Calculations on D022 VNi3 [I4/mmm] (-0.5% uniaxial strain along [001]) with PBEsol yield a lattice constant a of 3.486 Å, a lattice constant c of 7.075 Å, a density of 8.771 g/cm³, a mean distance to the nearest neighbour of 2.465 Å, a shortest distance from Ni to its first shell of neighbours of 2.465 Å and a longest distance from Ni to its first shell of neighbours of 2.483 Å. When unstrained VNi3 (D022, I4/mmm) is measured, a = 3.542, c = 7.173 Å.